DFT results

Compound; Symmetry; Functional; Heat of formation [eV/atom]
intermetallic Zn4Cd3InGa4; I4mm, No. 107; vdW-DF3-opt2; 0.1
Cd2GePSb3Sn; P1, No. 1; DFT (PBEsol); 0.0